First-principles data

Calculations on HfNi4Au (F-43m, no. 216) with r²SCAN yield a bare intraband plasma frequency ħω_p of 3.64 eV, a lowest volume plasmon energy E_p of 10.52 eV, a negative of the ratio of the real to the imaginary part of the permittivity at 633 nm of 0.45, a solar energy absorption of an opaque layer of 37 %, a visible transmittance T_vis at a film thickness of 10 nm of 26 % and an average interband ε₂ between 800 and 2500 nm of 60.